Crystal; Case; Functional; Remark; Interaction potential at an internuclear distance of 0.2 Å [eV]; Interaction potential at an internuclear distance of 0.25 Å [eV]; Interaction potential at an internuclear distance of 0.3 Å [eV]; Interaction potential at an internuclear distance of 0.35 Å [eV]; Interaction potential at an internuclear distance of 0.4 Å [eV]; Interaction potential at an internuclear distance of 0.45 Å [eV]
isolated neutral Mg–Ba atom pair; lowest state found, referenced to the free atoms; scalar-relativistic Hartree-Fock; not checked against measurements; 11547.4; 7135.4; 4756.2; 3288.3; 2318.3; 1682.4